First-principles data

r2SCAN + spin-orbit coupling gives NiPd3 (space group I4/mmm) an orbital magnetic moment of nickel with spins along [110] of 0.089 μB.
r2SCAN + spin-orbit coupling gives MgMn2O4 (space group I4_1/a) a Mn orbital moment for magnetization along the c axis of 0.001 μB and a local orbital moment on Mn for spin quantisation along the a axis of -0.012 μB.
r2SCAN + spin-orbit coupling gives RbFeF4 (space group P4/mbm) a Fe orbital moment for magnetization along the c axis of 0.011 μB and a local orbital moment on Fe for spin quantisation along the a axis of 0.012 μB.
r2SCAN + spin-orbit coupling predicts that MnPtZn4 (space group Cmmm) has a Mn orbital moment for magnetization along the c axis of 0.015 μB and a m_orb(Mn) for M ∥ [1 0.46 0] of 0.018 μB.